Within DFT (r2SCAN), a Zn atom (bonded to 4 O; 2.83 Å from the defect) at an O vacancy (charge +2; the missing O was bonded to 2 In and 1 Zn; nearest metals In at 2.0 Å, In at 2.1 Å, Zn at 2.8 Å, Zn at 3.5 Å and Ga at 3.6 Å) in amorphous-phase InGaZnO$_{4}$ (remark: such values missed their lab check; a learned potential made the glass; includes a lasting rearrangement of the glass) is found to have a quadrupole coupling C_Q of ⁶⁷Zn of 14.8 MHz and a field-gradient asymmetry η of 0.85.
A Zn atom (bonded to 5 O at 2.02 to 2.28 Å) in amorphous In-Zn oxide (In:Zn = 1:5) (defect-free, quenched sample 2) was studied in HSE06 on r2SCAN geometries (remark: such values missed their lab check; a learned potential made the glass), where its quadrupole coupling C_Q of ⁶⁷Zn equals 17.1 MHz.
Within LAK on r2SCAN geometries, a Zn atom (bonded to 4 O; 3.54 Å from the defect) at an O vacancy (charge +2; the missing O was bonded to 4 Zn; nearest metals Zn at 2.1 Å, Zn at 2.3 Å, Zn at 2.3 Å, Zn at 2.4 Å and Zn at 2.9 Å) in amorphous oxide of Ga and Zn in the atomic ratio 1:5 (remark: such values missed their lab check; a learned potential made the glass; the sign means little, as η is near 1) is found to have a quadrupole coupling C_Q of ⁶⁷Zn of -26.6 MHz.
Within LAK on r2SCAN geometries, a Zn atom (bonded to 4 O; 3.97 Å from the defect) at interstitial H (charge -1; as H on metal; nearest metals In at 1.9 Å, In at 2.0 Å, In at 2.7 Å, Zn at 2.9 Å and In at 3.2 Å) in a-InGaZnO (In:Ga:Zn = 3:1:1) (remark: such values missed their lab check; a learned potential made the glass; usually not the lowest form at this charge; includes a lasting rearrangement of the glass) is found to have a quadrupole coupling C_Q of ⁶⁷Zn of 18.5 MHz.
Within HSE06 on r2SCAN geometries, a Zn atom (bonded to 3 O; to 4 O without the defect; 1.81 Å from the defect) at an O vacancy holding one H (charge -1; as H on metal; the missing O was bonded to 1 Ga and 2 Zn; nearest metals Ga at 1.5 Å, Zn at 1.7 Å, Zn at 1.8 Å, Zn at 2.7 Å and Ga at 3.3 Å) in a-InGaZnO (In:Ga:Zn = 1:3:6) (remark: such values missed their lab check; a learned potential made the glass; metals trap two of the electrons, and in HSE06 such forms are almost never as stable as charge +1) is found to have a quadrupole coupling C_Q of ⁶⁷Zn of -35.4 MHz.
Within HSE06 on r2SCAN geometries, a Zn atom (bonded to 4 O; to 5 O without the defect; 2.90 Å from the defect) at an O vacancy holding two H (charge +2; as one H on metal and a hydroxyl; the missing O was bonded to 2 Ga and 2 Zn; nearest metals Ga at 1.8 Å, Zn at 2.6 Å, Zn at 2.9 Å, Ga at 3.0 Å and Zn at 3.1 Å) in amorphous oxide of Ga and Zn in the atomic ratio 1:1 (remark: such values missed their lab check; a learned potential made the glass; the sign means little, as η is near 1) is found to have a quadrupole coupling C_Q of ⁶⁷Zn of -15.7 MHz.
Within DFT (r2SCAN), a Zn atom (bonded to 3 O; to 4 O without the defect; 3.76 Å from the defect) at interstitial H (charge -1; as a hydroxyl; nearest metals Ga at 2.3 Å, In at 2.7 Å, In at 2.7 Å, Zn at 3.1 Å and In at 3.2 Å) in a-InGaZnO (In:Ga:Zn = 3:1:2) (remark: such values missed their lab check; a learned potential made the glass; metals trap two of the electrons, and in HSE06 such forms are almost never as stable as charge +1; includes a lasting rearrangement of the glass) is found to have a quadrupole coupling C_Q of ⁶⁷Zn of 15.5 MHz and a field-gradient asymmetry η of 0.50.
A Zn atom (bonded to 4 O; 3.06 Å from the defect) at interstitial H (charge -1; as a hydroxyl; nearest metals Zn at 2.3 Å, Zn at 2.4 Å, In at 2.5 Å, Zn at 2.8 Å and Zn at 3.1 Å) in amorphous In-Ga-Zn oxide (In:Ga:Zn = 1:1:2) was studied in LAK on r2SCAN geometries (remark: such values missed their lab check; a learned potential made the glass; metals trap two of the electrons, and in HSE06 such forms are almost never as stable as charge +1; the sign means little, as η is near 1), where its quadrupole coupling C_Q of ⁶⁷Zn equals 28.0 MHz.
Within DFT (r2SCAN), a Zn atom (bonded to 4 O at 1.92 to 2.03 Å) in a-InGaZnO (In:Ga:Zn = 1:3:2) (defect-free, quenched sample 5) (remark: such values missed their lab check; a learned potential made the glass) is found to have a quadrupole coupling C_Q of ⁶⁷Zn of 15.2 MHz and a field-gradient asymmetry η of 0.87.
Within LAK on r2SCAN geometries, a Zn atom (bonded to 4 O; 3.33 Å from the defect) at interstitial H (charge -1; as H on metal; nearest metals Zn at 1.7 Å, Zn at 1.8 Å, In at 2.2 Å, Zn at 3.3 Å and Zn at 3.3 Å) in amorphous oxide of In and Zn in the atomic ratio 1:1 (remark: such values missed their lab check; a learned potential made the glass; usually not the lowest form at this charge; includes a lasting rearrangement of the glass) is found to have a quadrupole coupling C_Q of ⁶⁷Zn of -24.3 MHz.
Within HSE06 on r2SCAN geometries, a Zn atom (bonded to 4 O; 3.80 Å from the defect) at interstitial H (charge +1; as a hydroxyl; nearest metals Zn at 2.5 Å, Zn at 2.5 Å, Zn at 2.6 Å, Zn at 2.6 Å and Zn at 2.6 Å) in amorphous oxide of In and Zn in the atomic ratio 1:3 (remark: such values missed their lab check; a learned potential made the glass; includes a lasting rearrangement of the glass) is found to have a quadrupole coupling C_Q of ⁶⁷Zn of -10.3 MHz.
A Zn atom (bonded to 5 O at 1.95 to 2.36 Å) in a-InGaZnO (In:Ga:Zn = 2:1:2) (defect-free, quenched sample 3) was studied in LAK on r2SCAN geometries (remark: such values missed their lab check; a learned potential made the glass; the sign means little, as η is near 1), where its quadrupole coupling C_Q of ⁶⁷Zn equals 21.0 MHz.
A Zn atom (bonded to 5 O; to 4 O without the defect; 2.46 Å from the defect) at interstitial H (charge -1; as a hydroxyl; nearest metals Ga at 2.4 Å, Zn at 2.5 Å, Zn at 2.5 Å, In at 2.5 Å and Zn at 2.6 Å) in a-InGaZnO (In:Ga:Zn = 2:1:3) was studied in HSE06 on r2SCAN geometries (remark: such values missed their lab check; a learned potential made the glass; it may ionize in a larger cell; metals trap two of the electrons, and in HSE06 such forms are almost never as stable as charge +1; includes a lasting rearrangement of the glass; the sign means little, as η is near 1), where its quadrupole coupling C_Q of ⁶⁷Zn equals -21.9 MHz.
A Zn atom (bonded to 3 O; to 4 O without the defect; 2.00 Å from the defect) at an O vacancy (charge 0; the missing O was bonded to 2 In and 3 Zn; nearest metals Zn at 2.0 Å, In at 2.0 Å, Zn at 2.1 Å, In at 2.2 Å and Zn at 2.5 Å) in amorphous oxide of In and Zn in the atomic ratio 1:2 was studied in LAK on r2SCAN geometries (remark: such values missed their lab check; a learned potential made the glass; it may ionize in a larger cell), where its quadrupole coupling C_Q of ⁶⁷Zn equals 17.2 MHz.
Within LAK on r2SCAN geometries, a Zn atom (bonded to 4 O at 1.89 to 2.07 Å) in amorphous In-Ga-Zn oxide (In:Ga:Zn = 4:2:3) (defect-free, quenched sample 3) (remark: such values missed their lab check; a learned potential made the glass) is found to have a quadrupole coupling C_Q of ⁶⁷Zn of -21.9 MHz.
Within HSE06 on r2SCAN geometries, a Zn atom (bonded to 3 O; to 4 O without the defect; 2.00 Å from the defect) at an O vacancy (charge 0; the missing O was bonded to 4 Zn; nearest metals Zn at 1.7 Å, Zn at 1.8 Å, Zn at 2.0 Å, Zn at 2.1 Å and Zn at 2.8 Å) in amorphous In-Ga-Zn oxide (In:Ga:Zn = 1:1:4) (remark: such values missed their lab check; a learned potential made the glass) is found to have a quadrupole coupling C_Q of ⁶⁷Zn of 22.5 MHz.
A Zn atom (bonded to 4 O; 3.80 Å from the defect) at an O vacancy (charge +2; the missing O was bonded to 3 In; nearest metals In at 2.2 Å, In at 2.5 Å, Ga at 2.7 Å, Zn at 2.7 Å and Zn at 2.8 Å) in a-InGaZnO (In:Ga:Zn = 2:1:1) was studied in LAK on r2SCAN geometries (remark: such values missed their lab check; a learned potential made the glass; includes a lasting rearrangement of the glass), where its quadrupole coupling C_Q of ⁶⁷Zn equals 18.8 MHz.